DFT results

Calculations on the Sc_Si–Cl_C pair in 4H-carborundum (4H polytype, charge +1, spin 1/2, on the quasi-cubic site of C and the quasi-cubic site of Si, about Cs symmetry, nucleus: Si with 4 C at 1.88 to 1.90 Å, 3.31 Å from the atom with the most spin) with DD-PBE0 on HSE06 geometries (remark: the isotropic part lacks core polarization) yield a Fermi-contact hyperfine coupling a for silicon-29 of -85.5 MHz and a ²⁹Si anisotropic hyperfine parameter b (with A∥ = a + 2b) of -1.98 MHz.